Compound & Case & Theory & Remark & Log10 of the equilibrium fractional coverage by the intact molecule, ignoring reactions (250 °C) \\
\hline
clean Mo(110) & tetrakis(dimethylamido)hafnium adsorbed on a full inhibitor layer of aniline (bound by aniline → C6H6N* + ½ H2; 2.6 per nm²), less one molecule per cell,, 10 Pa gas pressure, 1.54 nm² cell & transition-state theory on r2SCAN+rVV10 & not checked against measurements; with estimated vibrations & -5.4 \\
clean Cu(111) & pentakis(dimethylamido)tantalum adsorbed on a full inhibitor layer of acetylacetone (enol) (bound by Hacac → C5H7O2* + ½ H2; 2.7 per nm²), 10 Pa gas pressure, 1.48 nm² cell & transition-state theory on optB88-vdW//r2SCAN+rVV10 & not checked against measurements; with estimated vibrations & -8.2 \\
amorphous Al$_{2}$O$_{3}$ film surface with an areal OH density of 7.2/nm² & tricarbonyl(cycloheptatriene)molybdenum adsorbed on a full inhibitor layer of butylphosphonic acid (bound by BuPO3H2 + OH* → PC4H10O3* + H2O; 5.4 per nm²), 10 Pa gas pressure, 1.11 nm² cell & transition-state theory on r2SCAN+rVV10 & not checked against measurements; one patch of a glass that a learned potential made; the reference layer relaxed to a lower form; the slab has a lower form; with estimated vibrations & -7.5 \\
pristine C54-TiSi$_{2}$(001) & ethanol adsorbed, 10 Pa gas pressure, 1.57 nm² cell & transition-state theory on rev-vdW-DF2//r2SCAN+rVV10 & not checked against measurements; the slab has a lower form & -1.7 \\